First-principles data

Mg13BeSn13SiP28 in C2, no. 5 by r2SCANh → formation energy from the elements -0.41 eV per atom
ZnBeF4 in Pnma, no. 62 by r²SCAN → formation energy from the elements -3.01 eV per atom
Ag3Au2Zn2 in R-3m, no. 166 by r²SCAN → formation energy from the elements -0.05 eV per atom
MnSi15N32 in R-3 by r²SCAN → formation energy from the elements -0.59 eV per atom
BaSrCa4Ru8Si8 in Amm2 by r²SCAN → formation energy from the elements -0.71 eV per atom
LiAlTeSe in Pna21, no. 33 by HSE06+D3 → formation energy from the elements -1.00 eV per atom
Li2HfWO6 in R3, no. 146 by r2SCAN+U → formation energy from the elements -2.79 eV per atom
IrPt4Cu9Ga2 in Cmmm, no. 65 by r2SCAN+rVV10 → formation energy from the elements -0.21 eV per atom
AlGeTe in R-3m by r2SCAN+D4 → formation energy from the elements -0.33 eV per atom
PbO in Ibam by r2SCAN+rVV10 → formation energy from the elements -1.26 eV per atom [experiment: PbO (P4/nmm): formation enthalpy = -219.2 kJ/mol (red form)]
Pd2Sc2Se3 in R-3m, no. 166 by r²SCAN → formation energy from the elements -1.21 eV per atom
CsNb2O5 in Pnma by r²SCAN → formation energy from the elements -2.74 eV per atom